Computed values

* reaction Ru(CH2CHCHCH2)(PhEt)* → Ru(cyclo[C(CH2CH2)CHCHCHCHCH])(CH2CHCHCH2)* + H* on Ru(10-15) precovered with 11.8 H per nm², 1.69 nm² cell, PhEt: ethylbenzene: optB88-vdW//rev-vdW-DF2 (remark: the same calculation in rev-vdW-DF2 missed its lab check on clean surfaces' barriers; it binds differently on the clean surface) change in apparent activation energy relative to the clean surface, both measured from the gas phase 1.96 eV
* surface step Ir(acac)3* → Ir(acac)2* + acac* on a slab of Ir(111) carrying 3.7 preadsorbed CH₃ per nm², 1.61 nm² cell, acac: acetylacetonate: rev-vdW-DF2 (remark: this method missed its lab check on clean surfaces' barriers; the clean surface was searched harder than the layer; DFT didn't follow the whole path; the clean surface's value is doubtful) change in apparent activation energy relative to the clean surface, both measured from the gas phase 0.76 eV